DFT results

N substituting for P at the (111) coherent twin boundary in boron monophosphide (F-43m) (a rotation twin, charge 0) was studied in r²SCAN (VASP), where its relaxation volume (far from the fault) equals -12.6 Å³.

Within r2SCAN, P at an interstitial site (P<sub>i</sub>) in ruthenium oxide (P4<sub>2</sub>/mnm) (most stable site, P next to 3 O, host Ru displaced off the lattice sites) (remark: run without spin, though r2SCAN would give the crystal moments; rough, from a coarse k-mesh) is found to have a relaxation volume of 15.5 Å³.

P diffusing interstitially in titanium (P6<sub>3</sub>/mmc) (at the highest saddle for diffusion in three dimensions, P next to 6 Ti, host Ti displaced off the lattice sites) was studied in r2SCAN (remark: rough, from a coarse k-mesh), where its relaxation volume equals 17.7 Å³.

Within r2SCAN, a N–N defect pair (N<sub>O</sub>–N<sub>O</sub>) in cuprite (dicopper oxide) (in its lowest form at each charge) (remark: not checked against measurements) is found to have a relaxation volume (charge -1, Fermi level at the valence band top) of -2.9 Å³ and a relaxation volume (charge -1, Fermi level at the conduction band bottom) of -5.8 Å³.

An In–As defect pair (In<sub>Ge</sub>–As<sub>Ge</sub>) in germanium (in its lowest form at each charge) was studied in r2SCAN, where its relaxation volume (charge 0) equals 12.2 Å³, its slope of the formation energy with tensile biaxial strain in the (001) plane (charge 0) equals -71 meV/%, its slope of the formation energy with tensile strain under uniaxial stress along [110] (charge 0, minimum over orientations) equals -37 meV/% and its slope of the formation energy with tensile strain under uniaxial stress along [110] (charge 0, maximum over orientations) equals -33 meV/%.

A H–Pt defect pair (H<sub>i</sub>–Pt<sub>Si</sub>) in elemental silicon (in its lowest form at each charge) was studied in DD-r²SCAN, where its relaxation volume (charge 0) equals 1.3 Å³, its slope of the formation energy with tensile biaxial strain in the (001) plane (charge 0, minimum over orientations) equals -22 meV/%, its slope of the formation energy with tensile biaxial strain in the (001) plane (charge 0, maximum over orientations) equals -4 meV/%, its slope of the formation energy with tensile strain under uniaxial stress along [110] (charge 0, minimum over orientations) equals -40 meV/% and its slope of the formation energy with tensile strain under uniaxial stress along [110] (charge 0, maximum over orientations) equals 36 meV/%.

Within r2SCAN, a N–In defect pair (N<sub>O</sub>–In<sub>Zn</sub>) in zinc(II) oxide (in its lowest form at each charge) (remark: not checked against measurements) is found to have a relaxation volume (charge 0) of 7.8 Å³, a slope of the formation energy with tensile biaxial strain in the (001) plane (charge 0) of -81 meV/% and a slope of the formation energy with tensile strain under uniaxial stress along [100] (charge 0) of -21 meV/%.

Within PBEsol, interstitial Pd in anatase TiO2 (I41/amd) (in the lowest form on its migration path) (remark: not checked against measurements) is found to have a relaxation volume (charge +2, Fermi level at the valence band top) of 9.7 Å³ and a relaxation volume (charge +2, Fermi level at the conduction band bottom) of 7.3 Å³.

A Sr–Sc defect pair (Sr<sub>Hf</sub>–Sc<sub>Hf</sub>) in hafnium dioxide (Pca2<sub>1</sub>) (in its lowest form at each charge) was studied in r2SCAN (remark: the pair may not be bound; not checked against measurements), where its relaxation volume (charge -3, Fermi level at the valence band top) equals 16.8 Å³, its relaxation volume (charge -3, Fermi level at the conduction band bottom) equals 11.5 Å³, its slope of the formation energy with tensile biaxial strain in the (001) plane (charge -3, Fermi level at the valence band top) equals -292 meV/% and its slope of the formation energy with tensile strain under uniaxial stress along [100] (charge -3, Fermi level at the valence band top) equals -25 meV/%.

Bi on Zn's site in ZnTe (F-43m) (in its lowest form at each charge) was studied in DD-r²SCAN (remark: not checked against measurements), where its relaxation volume (charge -1, Fermi level at the valence band top) equals 30.5 Å³, its relaxation volume (charge -1, Fermi level at the conduction band bottom) equals 13.6 Å³, its slope of the formation energy with tensile biaxial strain in the (001) plane (charge -1, Fermi level at the valence band top, minimum over orientations) equals -97 meV/%, its slope of the formation energy with tensile biaxial strain in the (001) plane (charge -1, Fermi level at the valence band top, maximum over orientations) equals -71 meV/%, its slope of the formation energy with tensile strain under uniaxial stress along [110] (charge -1, Fermi level at the valence band top, minimum over orientations) equals -51 meV/% and its slope of the formation energy with tensile strain under uniaxial stress along [110] (charge -1, Fermi level at the valence band top, maximum over orientations) equals -31 meV/%.

A H–N defect pair (H<sub>i</sub>–N<sub>O</sub>) in sinoite (disilicon dinitride oxide) (in its lowest form at each charge) was studied in DD-r²SCAN (remark: the pair may not be bound; not checked against measurements), where its relaxation volume (charge -2, Fermi level at the valence band top) equals 11.3 Å³, its relaxation volume (charge -2, Fermi level at the conduction band bottom) equals -9.0 Å³, its slope of the formation energy with tensile biaxial strain in the (001) plane (charge -2, Fermi level at the valence band top) equals -246 meV/% and its slope of the formation energy with tensile strain under uniaxial stress along [100] (charge -2, Fermi level at the valence band top) equals -190 meV/%.

Within r2SCAN, C on O's site next to Ge on Al's site in alpha-Al2O3 (R-3c) (in its lowest form at each charge) (remark: not checked against measurements) is found to have a relaxation volume (charge +1, Fermi level at the valence band top) of 6.9 Å³ and a relaxation volume (charge +1, Fermi level at the conduction band bottom) of 14.9 Å³.

Within r2SCAN, Pb on Zn's site in zinc-blende ZnSe (F-43m) (in its lowest form at each charge) (remark: not checked against measurements) is found to have a relaxation volume (charge +1, Fermi level at the valence band top) of 25.2 Å³, a relaxation volume (charge +1, Fermi level at the conduction band bottom) of 35.8 Å³, a slope of the formation energy with tensile biaxial strain in the (001) plane (charge +1, Fermi level at the valence band top) of -85 meV/% and a slope of the formation energy with tensile strain under uniaxial stress along [110] (charge +1, Fermi level at the valence band top) of -43 meV/%.

A Mg–C defect pair (Mg<sub>B</sub>–C<sub>B</sub>) in boron nitride (F-43m) (in its lowest form at each charge) was studied in HSE06 (remark: not checked against measurements), where its relaxation volume (charge 0) equals 8.5 Å³, its slope of the formation energy with tensile biaxial strain in the (001) plane (charge 0, minimum over orientations) equals -361 meV/%, its slope of the formation energy with tensile biaxial strain in the (001) plane (charge 0, maximum over orientations) equals -319 meV/%, its slope of the formation energy with tensile strain under uniaxial stress along [110] (charge 0, minimum over orientations) equals -200 meV/% and its slope of the formation energy with tensile strain under uniaxial stress along [110] (charge 0, maximum over orientations) equals -155 meV/%.

Within HSE06, a F–F defect pair (F<sub>O</sub>–F<sub>O</sub>) in α-beryllia (in its lowest form at each charge) (remark: not checked against measurements) is found to have a relaxation volume (charge -2, Fermi level at the valence band top) of 18.0 Å³, a relaxation volume (charge -2, Fermi level at the conduction band bottom) of 1.9 Å³, a slope of the formation energy with tensile biaxial strain in the (001) plane (charge -2, Fermi level at the valence band top) of -433 meV/%, a slope of the formation energy with tensile strain under uniaxial stress along [100] (charge -2, Fermi level at the valence band top, minimum over orientations) of -236 meV/% and a slope of the formation energy with tensile strain under uniaxial stress along [100] (charge -2, Fermi level at the valence band top, maximum over orientations) of -39 meV/%.

A vacancy–Be defect pair (V<sub>As</sub>–Be<sub>B</sub>) in cubic boron monoarsenide (F-43m) (in its lowest form at each charge) was studied in DD-r²SCAN (remark: not checked against measurements), where its relaxation volume (charge 0) equals -2.0 Å³, its slope of the formation energy with tensile biaxial strain in the (001) plane (charge 0) equals 27 meV/%, its slope of the formation energy with tensile strain under uniaxial stress along [110] (charge 0, minimum over orientations) equals -12 meV/% and its slope of the formation energy with tensile strain under uniaxial stress along [110] (charge 0, maximum over orientations) equals 39 meV/%.

A N–Mg defect pair (N<sub>As</sub>–Mg<sub>Ga</sub>) in gallium(III) arsenide (in its lowest form at each charge) was studied in HSE06, where its relaxation volume (charge -1, Fermi level at the valence band top) equals -24.4 Å³, its relaxation volume (charge -1, Fermi level at the conduction band bottom) equals -43.3 Å³, its slope of the formation energy with tensile biaxial strain in the (001) plane (charge -1, Fermi level at the valence band top) equals 126 meV/%, its slope of the formation energy with tensile strain under uniaxial stress along [110] (charge -1, Fermi level at the valence band top, minimum over orientations) equals 52 meV/% and its slope of the formation energy with tensile strain under uniaxial stress along [110] (charge -1, Fermi level at the valence band top, maximum over orientations) equals 72 meV/%.

Within r2SCAN, a vacancy–N defect pair (V<sub>P</sub>–N<sub>P</sub>) in indium(III) phosphide (in its lowest form at each charge) is found to have a relaxation volume (charge +3, Fermi level at the valence band top) of 3.4 Å³, a relaxation volume (charge +3, Fermi level at the conduction band bottom) of 44.5 Å³, a slope of the formation energy with tensile biaxial strain in the (001) plane (charge +3, Fermi level at the valence band top, minimum over orientations) of -49 meV/%, a slope of the formation energy with tensile biaxial strain in the (001) plane (charge +3, Fermi level at the valence band top, maximum over orientations) of 5 meV/%, a slope of the formation energy with tensile strain under uniaxial stress along [110] (charge +3, Fermi level at the valence band top, minimum over orientations) of -44 meV/% and a slope of the formation energy with tensile strain under uniaxial stress along [110] (charge +3, Fermi level at the valence band top, maximum over orientations) of 3 meV/%.

Within HSE06, a N–B defect pair (N<sub>O</sub>–B<sub>Si</sub>) in hafnium orthosilicate (I4<sub>1</sub>/amd) (in its lowest form at each charge) (remark: the pair may not be bound; not checked against measurements) is found to have a relaxation volume (charge -2, Fermi level at the valence band top) of -1.9 Å³, a relaxation volume (charge -2, Fermi level at the conduction band bottom) of -9.8 Å³, a slope of the formation energy with tensile biaxial strain in the (001) plane (charge -2, Fermi level at the valence band top) of 33 meV/%, a slope of the formation energy with tensile strain under uniaxial stress along [100] (charge -2, Fermi level at the valence band top, minimum over orientations) of 14 meV/% and a slope of the formation energy with tensile strain under uniaxial stress along [100] (charge -2, Fermi level at the valence band top, maximum over orientations) of 18 meV/%.

Within DD-r²SCAN, an Y–Hf defect pair (Y<sub>La</sub>–Hf<sub>La</sub>) in hexagonal lanthanum(III) oxide (P-3m1) (in its lowest form at each charge) (remark: not checked against measurements) is found to have a relaxation volume (charge 0) of -5.9 Å³.

Within r2SCAN, a vacancy–N defect pair (V<sub>Al</sub>–N<sub>i</sub>) in Pt<sub>2</sub>Al<sub>3</sub> (P-3m1) (vacancy on the 1a Al site) (remark: only metastable, as the same atoms are lower as a pair) is found to have a relaxation volume (180-site supercell) of 5.4 Å³, a distance from the defect atom to the nearest Al atom of 1.84 Å, a distance from the N defect atom to the center of the vacant site of 2.44 Å and a Bader charge of the N defect atom of -2.08 e.

In at an interstitial site (In<sub>i</sub>) in rhombohedral lanthanum aluminum oxide (R-3c) (in the lowest form on its migration path) was studied in PBEsol (remark: rough, as the host's stress is far from linear; depends on the cell's size; a rival form or path lies close; not checked against measurements), where its relaxation volume (charge +1, Fermi level at the valence band top) equals 31.2 Å³ and its relaxation volume (charge +1, Fermi level at the conduction band bottom) equals 30.0 Å³.

A W–Si defect pair (W<sub>Hf</sub>–Si<sub>Hf</sub>) in ordered Hf<sub>0.5</sub>Zr<sub>0.5</sub>O<sub>2</sub> (Pc) (an ordered alloy, in its lowest form at each charge) was studied in r2SCAN (remark: not checked against measurements), where its relaxation volume (charge +2, Fermi level at the valence band top) equals -4.1 Å³, its relaxation volume (charge +2, Fermi level at the conduction band bottom) equals 0.1 Å³, its slope of the formation energy with tensile biaxial strain in the (001) plane (charge +2, Fermi level at the valence band top) equals -49 meV/% and its slope of the formation energy with tensile strain under uniaxial stress along [100] (charge +2, Fermi level at the valence band top) equals -117 meV/%.

Within DD-r²SCAN, Be on Ga's site next to interstitial H in CuAu-I ordered InGaAs2 (P-4m2) (an ordered alloy, in its lowest form at each charge) (remark: not checked against measurements) is found to have a relaxation volume (charge 0) of 0.0 Å³, a slope of the formation energy with tensile biaxial strain in the (001) plane (charge 0) of -14 meV/%, a slope of the formation energy with tensile strain under uniaxial stress along [100] of the tetragonal cell (charge 0, minimum over orientations) of -30 meV/% and a slope of the formation energy with tensile strain under uniaxial stress along [100] of the tetragonal cell (charge 0, maximum over orientations) of 16 meV/%.

Within HSEsol, substitutional Au on the Si site (Au<sub>Si</sub>) in quartz (silicon dioxide) (P3<sub>2</sub>21) (in its lowest form at each charge) (remark: depends on the cell's size; not checked against measurements) is found to have a relaxation volume (charge 0) of 31.2 Å³.

Within DD-r²SCAN, an O–Be defect pair (O<sub>C</sub>–Be<sub>C</sub>) in carbon (Fd-3m) (in its lowest form at each charge) is found to have a relaxation volume (charge -1, Fermi level at the valence band top) of 5.6 Å³, a relaxation volume (charge -1, Fermi level at the conduction band bottom) of 4.7 Å³, a slope of the formation energy with tensile biaxial strain in the (001) plane (charge -1, Fermi level at the valence band top, minimum over orientations) of -325 meV/%, a slope of the formation energy with tensile biaxial strain in the (001) plane (charge -1, Fermi level at the valence band top, maximum over orientations) of -223 meV/%, a slope of the formation energy with tensile strain under uniaxial stress along [110] (charge -1, Fermi level at the valence band top, minimum over orientations) of -256 meV/% and a slope of the formation energy with tensile strain under uniaxial stress along [110] (charge -1, Fermi level at the valence band top, maximum over orientations) of -65 meV/%.

An O–Hf defect pair (O<sub>i</sub>–Hf<sub>Si</sub>) in beta-trisilicon tetranitride (P6<sub>3</sub>/m) (in its lowest form at each charge) was studied in DD-r²SCAN (remark: not checked against measurements), where its relaxation volume (charge 0) equals 14.0 Å³, its slope of the formation energy with tensile biaxial strain in the (001) plane (charge 0) equals -284 meV/%, its slope of the formation energy with tensile strain under uniaxial stress along [100] (charge 0, minimum over orientations) equals -116 meV/% and its slope of the formation energy with tensile strain under uniaxial stress along [100] (charge 0, maximum over orientations) equals -42 meV/%.

An Al–Al defect pair (Al<sub>Ge</sub>–Al<sub>Ge</sub>) in alpha-quartz germanium oxide (P3<sub>1</sub>21) (in its lowest form at each charge) was studied in HSE06 (remark: the pair may not be bound; not checked against measurements), where its relaxation volume (charge -2, Fermi level at the valence band top) equals 6.6 Å³, its relaxation volume (charge -2, Fermi level at the conduction band bottom) equals -11.4 Å³, its slope of the formation energy with tensile biaxial strain in the (001) plane (charge -2, Fermi level at the valence band top) equals -47 meV/%, its slope of the formation energy with tensile strain under uniaxial stress along [100] (charge -2, Fermi level at the valence band top, minimum over orientations) equals -22 meV/% and its slope of the formation energy with tensile strain under uniaxial stress along [100] (charge -2, Fermi level at the valence band top, maximum over orientations) equals -14 meV/%.

Within r2SCAN, a H–Sc defect pair (H<sub>i</sub>–Sc<sub>Si</sub>) in 4H-carborundum (in its lowest form at each charge) (remark: not checked against measurements) is found to have a relaxation volume (charge -2, Fermi level at the valence band top) of 12.5 Å³, a relaxation volume (charge -2, Fermi level at the conduction band bottom) of 11.8 Å³, a slope of the formation energy with tensile biaxial strain in the (001) plane (charge -2, Fermi level at the valence band top) of -294 meV/%, a slope of the formation energy with tensile strain under uniaxial stress along [100] (charge -2, Fermi level at the valence band top, minimum over orientations) of -120 meV/% and a slope of the formation energy with tensile strain under uniaxial stress along [100] (charge -2, Fermi level at the valence band top, maximum over orientations) of -113 meV/%.

Within r2SCAN, O diffusing interstitially in divanadium nitride (P-31m) (at the highest saddle for diffusion within the (001) plane, O next to 4 V) (remark: rough, from a coarse k-mesh) is found to have a relaxation volume of 6.2 Å³.

A H–N defect pair (H<sub>i</sub>–N<sub>O</sub>) in C-type scandium(III) oxide (in its lowest form at each charge) was studied in HSE06 (remark: not checked against measurements), where its relaxation volume (charge 0) equals 3.3 Å³, its slope of the formation energy with tensile biaxial strain in the (001) plane (charge 0, minimum over orientations) equals -56 meV/%, its slope of the formation energy with tensile biaxial strain in the (001) plane (charge 0, maximum over orientations) equals -21 meV/%, its slope of the formation energy with tensile strain under uniaxial stress along [110] (charge 0, minimum over orientations) equals -39 meV/% and its slope of the formation energy with tensile strain under uniaxial stress along [110] (charge 0, maximum over orientations) equals 2 meV/%.

Within r2SCAN, P bound to the N vacancy in tantalum heminitride (P-31m) (the lowest of the inequivalent N sites, P next to 6 Ta) (remark: rough, from a coarse k-mesh) is found to have a relaxation volume of 12.0 Å³.